Simulation summary

Ge2As2STe4 (space group Cm), on the lattice of Ge2Sb2STe4
functional: r2SCAN meta-GGA
mean NN distance: 2.570 Å

Al1 Co1 Mo1 Ti1 (space group Pmmm, orthorhombic), under biaxial strain of +3% in the (010) plane, other dimensions fixed
functional: GGA-PBE
mean NN distance: 2.629 Å
smallest first-neighbour distance of cobalt: 2.629 Å
maximum distance from Co to its first-shell neighbors: 3.301 Å